According to HSE06 + SOC, the junction between Ge and Si0.40625Ge0.5625Sn0.03125 on Si(001) has a barrier height for electrons going from Ge to Si0.40625Ge0.5625Sn0.03125 of -0.205 eV, a barrier height for holes going from Ge to Si0.40625Ge0.5625Sn0.03125 of 0.359 eV, a computed band gap of Ge of 0.455 eV and a computed band gap of Si0.40625Ge0.5625Sn0.03125 of 0.608 eV. At the HSE06 + SOC level, the junction between InxGa1−xSb (x = 0.25) and AlxGa1−xSb (x = 0.125) on In0.9375Ga0.0625As(001) shows a barrier height for electrons going from In0.25Ga0.75Sb to Al0.125Ga0.875Sb of 0.189 eV, a barrier height for holes going from In0.25Ga0.75Sb to Al0.125Ga0.875Sb of 0.136 eV, a computed band gap of In0.25Ga0.75Sb of 0.426 eV and a computed band gap of Al0.125Ga0.875Sb of 0.750 eV. According to HSE06 + SOC, the junction between In0.1875Al0.125Ga0.6875As and In0.75Al0.1875Ga0.0625As on InP(001) has a barrier height for electrons going from In0.1875Al0.125Ga0.6875As to In0.75Al0.1875Ga0.0625As of -0.135 eV, a barrier height for holes going from In0.1875Al0.125Ga0.6875As to In0.75Al0.1875Ga0.0625As of 0.0810 eV, a computed band gap of In0.1875Al0.125Ga0.6875As of 0.819 eV and a computed band gap of In0.75Al0.1875Ga0.0625As of 0.765 eV. According to HSE06 + SOC, the junction between AlAs1−xSbx (x = 0.5625) and InP on InP(001) has a barrier height for electrons going from AlAs0.4375Sb0.5625 to InP of -0.611 eV, a barrier height for holes going from AlAs0.4375Sb0.5625 to InP of 0.515 eV, a computed band gap of AlAs0.4375Sb0.5625 of 1.48 eV and a computed band gap of InP of 1.38 eV. At the HSE06 + SOC level, the junction between MgS1−xSex (x = 0.0625) and HgxZn1−xSe (x = 0.3125) on GaAs(001) shows a barrier height for electrons going from MgS0.9375Se0.0625 to Hg0.3125Zn0.6875Se of -1.38 eV, a barrier height for holes going from MgS0.9375Se0.0625 to Hg0.3125Zn0.6875Se of -1.71 eV, a computed band gap of MgS0.9375Se0.0625 of 4.35 eV and a computed band gap of Hg0.3125Zn0.6875Se of 1.26 eV. At the HSE06 + SOC level, Hg0.1875Zn0.25Cd0.4375Mg0.125Te/CdTe on Hg0.625Mg0.375Te(001) shows a barrier height for electrons going from Hg0.1875Zn0.25Cd0.4375Mg0.125Te to CdTe of 0.0728 eV, a barrier height for holes going from Hg0.1875Zn0.25Cd0.4375Mg0.125Te to CdTe of 0.0576 eV, a computed band gap of Hg0.1875Zn0.25Cd0.4375Mg0.125Te of 1.13 eV and a computed band gap of CdTe of 1.26 eV. At the HSE06 + SOC level, the junction between ZnxCd1−xTe (x = 0.3125) and ZnxCd1−xTe (x = 0.5) on Zn0.375Cd0.625Te(001) shows a barrier height for electrons going from Zn0.3125Cd0.6875Te to Zn0.5Cd0.5Te of 0.113 eV, a barrier height for holes going from Zn0.3125Cd0.6875Te to Zn0.5Cd0.5Te of -0.0108 eV, a computed band gap of Zn0.3125Cd0.6875Te of 1.40 eV and a computed band gap of Zn0.5Cd0.5Te of 1.50 eV. At the HSE06 + SOC level, the junction between InxGa1−xAs (x = 0.125) and AlxGa1−xAs (x = 0.4375) on AlAs0.9375P0.0625(001) shows a barrier height for electrons going from In0.125Ga0.875As to Al0.4375Ga0.5625As of 0.516 eV, a barrier height for holes going from In0.125Ga0.875As to Al0.4375Ga0.5625As of 0.310 eV, a computed band gap of In0.125Ga0.875As of 1.09 eV and a computed band gap of Al0.4375Ga0.5625As of 1.91 eV. At the HSE06 + SOC level, InP/In0.8125Ga0.1875As0.25P0.75 on InP(001) shows a barrier height for electrons going from InP to In0.8125Ga0.1875As0.25P0.75 of -0.0825 eV, a barrier height for holes going from InP to In0.8125Ga0.1875As0.25P0.75 of -0.153 eV, a computed band gap of InP of 1.38 eV and a computed band gap of In0.8125Ga0.1875As0.25P0.75 of 1.15 eV. At the HSE06 + SOC level, MgS0.4375Se0.4375Te0.125/Hg0.5625Zn0.4375S0.1875Se0.625Te0.1875 on InP(001) shows a barrier height for electrons going from MgS0.4375Se0.4375Te0.125 to Hg0.5625Zn0.4375S0.1875Se0.625Te0.1875 of -1.65 eV, a barrier height for holes going from MgS0.4375Se0.4375Te0.125 to Hg0.5625Zn0.4375S0.1875Se0.625Te0.1875 of -0.917 eV, a computed band gap of MgS0.4375Se0.4375Te0.125 of 3.21 eV and a computed band gap of Hg0.5625Zn0.4375S0.1875Se0.625Te0.1875 of 0.644 eV. At the HSE06 + SOC level, GaAs0.375P0.625/GaP on GaP(001) shows a barrier height for electrons going from GaAs0.375P0.625 to GaP of 0.0155 eV, a barrier height for holes going from GaAs0.375P0.625 to GaP of 0.313 eV, a computed band gap of GaAs0.375P0.625 of 1.89 eV and a computed band gap of GaP of 2.22 eV. At the a dielectric-dependent hybrid + SOC level, the junction between β-(AlxGa1−x)2O3 (x = 0.625) and β-Ga2O3 on β-Al1.25Ga0.75O3(010) shows a barrier height for electrons going from β-Al1.25Ga0.75O3 to β-Ga2O3 of -1.41 eV, a computed band gap of β-Al1.25Ga0.75O3 of 6.74 eV and a computed band gap of β-Ga2O3 of 5.26 eV. According to a dielectric-dependent hybrid + SOC, SrSn0.5Ti0.5O3/SrZr0.25Sn0.75O3 on KSbO3(001) (remark: this method failed a lab check: barrier for electrons) has a barrier height for electrons going from SrSn0.5Ti0.5O3 to SrZr0.25Sn0.75O3 of 0.0536 eV. At the HSE06 + SOC level, the junction between ZnS1−xTex (x = 0.6875) and ZnTe on InP(001) shows a barrier height for electrons going from ZnS0.3125Te0.6875 to ZnTe of 0.575 eV, a barrier height for holes going from ZnS0.3125Te0.6875 to ZnTe of -0.306 eV, a computed band gap of ZnS0.3125Te0.6875 of 1.75 eV and a computed band gap of ZnTe of 2.02 eV. According to a dielectric-dependent hybrid + SOC, the junction between BiScO3 and KTaO3 on KTaO3(001) (remark: this method failed a lab check: barrier for electrons) has a barrier height for electrons going from BiScO3 to KTaO3 of -0.587 eV. According to a dielectric-dependent hybrid + SOC, the junction between SrTiO3 and CaZrxTi1−xO3 (x = 0.5) on NaNbO3(001) (remark: this method failed a lab check: barrier for electrons) has a barrier height for electrons going from SrTiO3 to CaZr0.5Ti0.5O3 of 0.916 eV. At the HSE06 + SOC level, the junction between InxGa1−xAs (x = 0.375) and In0.1875Al0.1875Ga0.625As on In0.25Al0.75As(001) shows a barrier height for electrons going from In0.375Ga0.625As to In0.1875Al0.1875Ga0.625As of 0.323 eV, a barrier height for holes going from In0.375Ga0.625As to In0.1875Al0.1875Ga0.625As of 0.124 eV, a computed band gap of In0.375Ga0.625As of 0.764 eV and a computed band gap of In0.1875Al0.1875Ga0.625As of 1.21 eV. At the HSE06 + SOC level, ZnS/Zn0.4375Mg0.5625S on ZnS(001) shows a barrier height for electrons going from ZnS to Zn0.4375Mg0.5625S of 0.0868 eV, a barrier height for holes going from ZnS to Zn0.4375Mg0.5625S of 0.472 eV, a computed band gap of ZnS of 3.39 eV and a computed band gap of Zn0.4375Mg0.5625S of 3.95 eV. At the HSE06 + SOC level, the junction between ZnxCd1−xSe (x = 0.25) and Cd0.625Mg0.375S0.0625Se0.9375 on InP(001) shows a barrier height for electrons going from Zn0.25Cd0.75Se to Cd0.625Mg0.375S0.0625Se0.9375 of 0.263 eV, a barrier height for holes going from Zn0.25Cd0.75Se to Cd0.625Mg0.375S0.0625Se0.9375 of 0.310 eV, a computed band gap of Zn0.25Cd0.75Se of 1.51 eV and a computed band gap of Cd0.625Mg0.375S0.0625Se0.9375 of 2.08 eV. At the HSE06 + SOC level, the junction between ZnSe and GaAs on Ge(110) (remark: this method failed a lab check: barrier for electrons) shows a barrier height for electrons going from ZnSe to GaAs of -0.0565 eV. Experiment gives the interface of GaAs with ZnSe a conduction band offset of 0.05 eV (in size, crystalline ZnSe on GaAs(100), photoemission). At the HSE06 + SOC level, the junction between Si1−xGex (x = 0.25) and Si1−xGex (x = 0.84375) on Si0.75Ge0.25(110) shows a barrier height for electrons going from Si0.75Ge0.25 to Si0.15625Ge0.84375 of 0.179 eV, a barrier height for holes going from Si0.75Ge0.25 to Si0.15625Ge0.84375 of -0.633 eV, a computed band gap of Si0.75Ge0.25 of 1.04 eV and a computed band gap of Si0.15625Ge0.84375 of 0.581 eV. At the HSE06 + SOC level, the junction between InAs1−xSbx (x = 0.5) and InxGa1−xSb (x = 0.3125) on Al0.5625Ga0.4375Sb(001) shows a barrier height for electrons going from InAs0.5Sb0.5 to In0.3125Ga0.6875Sb of 0.483 eV, a barrier height for holes going from InAs0.5Sb0.5 to In0.3125Ga0.6875Sb of -0.222 eV, a computed band gap of InAs0.5Sb0.5 of 0.0755 eV and a computed band gap of In0.3125Ga0.6875Sb of 0.336 eV. According to HSE06 + SOC, the junction between In0.5Al0.5As0.3125P0.6875 and In0.1875Al0.0625Ga0.75P on GaAs(110) has a barrier height for electrons going from In0.5Al0.5As0.3125P0.6875 to In0.1875Al0.0625Ga0.75P of 0.140 eV, a barrier height for holes going from In0.5Al0.5As0.3125P0.6875 to In0.1875Al0.0625Ga0.75P of -0.0454 eV, a computed band gap of In0.5Al0.5As0.3125P0.6875 of 1.88 eV and a computed band gap of In0.1875Al0.0625Ga0.75P of 1.97 eV. According to HSE06 + SOC, the junction between AlxGa1−xSb (x = 0.6875) and GaSb on GaSb(001) has a barrier height for electrons going from Al0.6875Ga0.3125Sb to GaSb of -0.442 eV, a barrier height for holes going from Al0.6875Ga0.3125Sb to GaSb of -0.304 eV, a computed band gap of Al0.6875Ga0.3125Sb of 1.34 eV and a computed band gap of GaSb of 0.589 eV. At the a dielectric-dependent hybrid + SOC level, the junction between β-(AlxGa1−x)2O3 (x = 0.125) and β-AlGaO3 on β-Ga2O3(−201) shows a barrier height for electrons going from β-Al0.25Ga1.75O3 to β-AlGaO3 of 0.660 eV, a computed band gap of β-Al0.25Ga1.75O3 of 5.25 eV and a computed band gap of β-AlGaO3 of 6.05 eV. At the HSE06 + SOC level, the junction between GaAs1−xSbx (x = 0.5625) and Al0.4375Ga0.5625As0.5Sb0.5 on InAs(001) shows a barrier height for electrons going from GaAs0.4375Sb0.5625 to Al0.4375Ga0.5625As0.5Sb0.5 of 0.409 eV, a barrier height for holes going from GaAs0.4375Sb0.5625 to Al0.4375Ga0.5625As0.5Sb0.5 of 0.250 eV, a computed band gap of GaAs0.4375Sb0.5625 of 0.287 eV and a computed band gap of Al0.4375Ga0.5625As0.5Sb0.5 of 0.947 eV. At the HSE06 + SOC level, the junction between Si1−xGex (x = 0.0625) and Si1−xGex (x = 0.71875) on Si(110) shows a barrier height for electrons going from Si0.9375Ge0.0625 to Si0.28125Ge0.71875 of 0.108 eV, a barrier height for holes going from Si0.9375Ge0.0625 to Si0.28125Ge0.71875 of -0.707 eV, a computed band gap of Si0.9375Ge0.0625 of 1.07 eV and a computed band gap of Si0.28125Ge0.71875 of 0.469 eV. At the HSE06 + SOC level, the junction between In0.4375Al0.4375Ga0.125As0.375P0.625 and In0.5625Al0.25Ga0.1875As0.9375P0.0625 on InP(110) shows a barrier height for electrons going from In0.4375Al0.4375Ga0.125As0.375P0.625 to In0.5625Al0.25Ga0.1875As0.9375P0.0625 of -0.289 eV, a barrier height for holes going from In0.4375Al0.4375Ga0.125As0.375P0.625 to In0.5625Al0.25Ga0.1875As0.9375P0.0625 of -0.191 eV, a computed band gap of In0.4375Al0.4375Ga0.125As0.375P0.625 of 1.51 eV and a computed band gap of In0.5625Al0.25Ga0.1875As0.9375P0.0625 of 1.03 eV. At the HSE06 + SOC level, the junction between Ge and Si1−xGex (x = 0.875) on Ge0.90625Sn0.09375(110) shows a barrier height for electrons going from Ge to Si0.125Ge0.875 of -0.0358 eV, a barrier height for holes going from Ge to Si0.125Ge0.875 of 0.0760 eV, a computed band gap of Ge of 0.442 eV and a computed band gap of Si0.125Ge0.875 of 0.482 eV. According to HSE06 + SOC, the junction between CdS1−xSex (x = 0.375) and CdS on InP(001) has a barrier height for electrons going from CdS0.625Se0.375 to CdS of 0.0624 eV, a barrier height for holes going from CdS0.625Se0.375 to CdS of 0.294 eV, a computed band gap of CdS0.625Se0.375 of 1.74 eV and a computed band gap of CdS of 2.09 eV. At the HSE06 + SOC level, the junction between GaAs and In0.4375Ga0.5625As0.9375P0.0625 on GaAs(001) shows a barrier height for electrons going from GaAs to In0.4375Ga0.5625As0.9375P0.0625 of -0.304 eV, a barrier height for holes going from GaAs to In0.4375Ga0.5625As0.9375P0.0625 of -0.132 eV, a computed band gap of GaAs of 1.30 eV and a computed band gap of In0.4375Ga0.5625As0.9375P0.0625 of 0.868 eV. According to HSE06 + SOC, the junction between AlxGa1−xN (x = 0.25) and GaN on GaN(0001) has a barrier height for electrons going from Al0.25Ga0.75N to GaN of -0.276 eV, a computed band gap of Al0.25Ga0.75N of 3.68 eV and a computed band gap of GaN of 3.22 eV. Experimentally, the interface of GaN with Al0.25Ga0.75N has a conduction band offset of 0.36 eV (in size).